Q: What does HSE06 give for a pair made of Sr incorporated on the Hf sublattice and a H interstitial in monoclinic HfO2 (net spin 1 μB at charge -2 and 0 μB at charge -3) (remark: one charge is never the lowest (negative U); the pair isn't bound at some charges; one vibration describes it poorly; such barriers missed their lab check, and real ones can be far lower)?
A: The electron capture barrier E_b (classical, CCD, initial charge state q = -2) is 0.06 eV and the Marcus barrier height for electron trapping at the defect with charge -2 is 0.12 eV.